r2SCAN+rVV10 run on Mo(110)/wz-Al₀.₆₇Sc₀.₃₃N(0001)/Mo(110) heterostructure under short-circuit conditions, 8 cation planes thick, ordered alloy with zigzag chains of the rarer cation, bcc Mo strained to fit the film, single domain, with Ti in place of the metal of the electrode's first plane at its top interface, polarized toward the top interface, planes counted from the interface that the polarization points away from (remark: not checked against measurements; an interface reacted) finished: average cation charge from Bader analysis in cation layer 1 = 2.18 e, average cation charge from Bader analysis in cation layer 2 = 2.23 e, average cation charge from Bader analysis in cation layer 3 = 2.23 e, average cation charge from Bader analysis in cation layer 4 = 2.22 e, average cation charge from Bader analysis in cation layer 5 = 2.23 e, average cation charge from Bader analysis in cation layer 6 = 2.22 e
r2SCAN+rVV10 run on ferroelectric o-phase (Pca21) Hf₀.₅Zr₀.₅O₂ (001) layer between two grounded W (110) contacts, 8 cation planes thick, ordered alloy, bcc W strained to fit the film, single domain, polarization counted from cubic fluorite, with Ga in place of all the outermost cations and 1/2 O removed for each outermost cation at its top interface, polarized toward the top interface, planes counted from the interface that the polarization points away from (remark: not checked against measurements; an interface reacted) finished: average cation charge from Bader analysis in cation layer 1 = 2.45 e, average cation charge from Bader analysis in cation layer 2 = 2.67 e, average cation charge from Bader analysis in cation layer 3 = 2.67 e, average cation charge from Bader analysis in cation layer 4 = 2.68 e, average cation charge from Bader analysis in cation layer 5 = 2.67 e, average cation charge from Bader analysis in cation layer 6 = 2.67 e
r2SCAN+rVV10 run on TiN/Al₀.₆₇Sc₀.₃₃N/TiN stack in short circuit ((0001)-oriented wurtzite film, Ti-terminated (111) electrodes), 8 cation planes thick, ordered alloy with zigzag chains of the rarer cation, rock-salt TiN strained to fit the film, single domain, with 1/3 O added for each outermost cation at its top interface, polarized away from the top interface, planes counted from the interface that the polarization points away from (remark: not checked against measurements; the electrode is strained by up to 5.6%; an interface reacted) finished: average cation charge from Bader analysis in cation layer 1 = 2.12 e, average cation charge from Bader analysis in cation layer 2 = 2.20 e, average cation charge from Bader analysis in cation layer 3 = 2.23 e, average cation charge from Bader analysis in cation layer 4 = 2.22 e, average cation charge from Bader analysis in cation layer 5 = 2.22 e, average cation charge from Bader analysis in cation layer 6 = 2.22 e
r2SCAN+rVV10 run on a shorted capacitor of tetragonal (P4mm) PbTiO3 (001) between Cu(001) electrodes, 16 cation planes thick, ending in TiO2 below and PbO above, fcc Cu strained to fit the film, abrupt single-domain model, polarized toward the top interface, reached by spontaneous reversal from the opposite polarity, planes counted from the interface that the polarization points away from (remark: not checked against measurements; the electrode is strained by up to 8.7%) finished: average cation charge from Bader analysis in cation layer 1 = 2.24 e, average cation charge from Bader analysis in cation layer 2 = 1.44 e, average cation charge from Bader analysis in cation layer 3 = 2.30 e, average cation charge from Bader analysis in cation layer 4 = 1.43 e, average cation charge from Bader analysis in cation layer 5 = 2.31 e, average cation charge from Bader analysis in cation layer 6 = 1.43 e
r2SCAN+rVV10 run on tetragonal (P4mm) PbTiO₃(001) sandwiched between short-circuited Al(001) electrodes, 16 cation planes thick, ending in TiO2 below and PbO above, fcc Al strained to fit the film, abrupt single-domain model, polarized away from the top interface, planes counted from the interface that the polarization points away from (remark: not checked against measurements; an electrode reconstructed) finished: average cation charge from Bader analysis in cation layer 1 = 1.27 e, average cation charge from Bader analysis in cation layer 2 = 2.29 e, average cation charge from Bader analysis in cation layer 3 = 1.43 e, average cation charge from Bader analysis in cation layer 4 = 2.30 e, average cation charge from Bader analysis in cation layer 5 = 1.43 e, average cation charge from Bader analysis in cation layer 6 = 2.30 e
r2SCAN+rVV10 run on a shorted capacitor of polar (Pca21) HfO2 (001) between Ti-ended TiN(111) electrodes, 8 cation planes thick, rock-salt TiN strained to fit the film, abrupt single-domain model, polarization counted from cubic fluorite, with 1 O added for each outermost cation at its top interface, polarized away from the top interface, planes counted from the interface that the polarization points away from (remark: not checked against measurements) finished: average cation charge from Bader analysis in cation layer 1 = 2.62 e, average cation charge from Bader analysis in cation layer 2 = 2.65 e, average cation charge from Bader analysis in cation layer 3 = 2.66 e, average cation charge from Bader analysis in cation layer 4 = 2.66 e, average cation charge from Bader analysis in cation layer 5 = 2.66 e, average cation charge from Bader analysis in cation layer 6 = 2.65 e
r2SCAN+rVV10 run on a shorted capacitor of wurtzite Zn0.67Mg0.33O (0001) between C-ended TiC(111) electrodes, 8 cation planes thick, ordered alloy with zigzag chains of the rarer cation, rock-salt TiC strained to fit the film, single domain, planes counted from the interface that the polarization points away from (remark: not checked against measurements; the electrode is strained by up to 6.1%; an electrode reconstructed; an interface reacted) finished: average cation charge from Bader analysis in cation layer 1 = 1.35 e, average cation charge from Bader analysis in cation layer 2 = 1.39 e, average cation charge from Bader analysis in cation layer 3 = 1.41 e, average cation charge from Bader analysis in cation layer 4 = 1.41 e, average cation charge from Bader analysis in cation layer 5 = 1.41 e, average cation charge from Bader analysis in cation layer 6 = 1.41 e
r2SCAN+rVV10 run on NiSi₂/Zn₀.₆₇Mg₀.₃₃O/NiSi₂ stack in short circuit ((0001)-oriented wurtzite film, Si-terminated (111) electrodes), 8 cation planes thick, ordered alloy with zigzag chains of the rarer cation, fluorite-type NiSi2 strained to fit the film, abrupt single-domain model, planes counted from the interface that the polarization points away from (remark: not checked against measurements) finished: average cation charge from Bader analysis in cation layer 1 = 1.40 e, average cation charge from Bader analysis in cation layer 2 = 1.40 e, average cation charge from Bader analysis in cation layer 3 = 1.41 e, average cation charge from Bader analysis in cation layer 4 = 1.41 e, average cation charge from Bader analysis in cation layer 5 = 1.41 e, average cation charge from Bader analysis in cation layer 6 = 1.40 e